We ran HSE06+D3 on NaBa4Sb3O12 (Im-3m, no. 229) and found that its unit-cell parameter a is 8.198 Å. When it is measured, a = 8.221 Å (cubic). When KLuW2O8 (C2/c) is calculated with r2SCAN, harmonic (remark: without LO-TO splitting), the highest phonon wavenumber at q = 0 (without LO–TO splitting) is 941 cm^-1.